Simulation summary

| formula | space group | system | expt. | theory | remark | calculated Eg [eV] |
|---|---|---|---|---|---|---|
| TaIr₂Ga | #139 | (100) surface, 8.0 Å film | - | rMS-RPBEl | - | 0.00 |
| Sc₂WBiO₈ | #65 | (010) surface, 6.9 Å film | - | TASK | - | 0.00 |
| Y5CuGa4 | P4/mmm | (110) surface, 9.8 Å film | - | HISS | - | 0.00 |
| Ti₃AuAl₂ | #65 | (010) surface, 5.9 Å film | - | BLYP | - | 0.00 |
| Au₃Ag₂Zn₂ | #12 | - | - | HISS | - | 0.00 |
| Y₂SiSe | #166 | (11-20) surface, 8.1 Å film | - | HSE | - | 0.00 |
| Ta₂BP | #194 | (11-20) surface, 5.0 Å film | - | r2SCAN+SOC | - | 0.00 |
| Rb₂LiRhBr₆ | #164 | (11-20) surface, 14.5 Å film | - | HISS | - | 3.53 |
| Pt₄Ni₃PdAu₄Ga₄ | #107 | - | - | HSE12s | - | 0.00 |
| Ti3MoPt | Cmcm | (001) surface, 6.6 Å film | - | HSE | - | 0.00 |
| PdAu₃Sn₆ | #14 | (001) surface, 4.8 Å film | - | HSE | - | 0.00 |
| ordered Cd₀.₈Hg₀.₂Se₀.₄Te₀.₆ | #160 | (010) surface, 6.7 Å film | - | HSEsol | - | 1.98 |
| Ti5TaN6 | C2/m | (010) surface, 13.5 Å film | - | HSE | - | 0.00 |
| Si₄C | #141 | - | Si0.8C0.2 (alloy, amorphous): band gap 2.0 eV (film, plasma-deposited from SiH4 and C2H4) | HSE | - | 0.00 |
| LaYbSe₃ | #63 | - | - | HSE | 4f levels left out | 1.19 |
| Pd2B | Pnnm | (001) surface, 6.2 Å film | - | r²SCAN | - | 0.00 |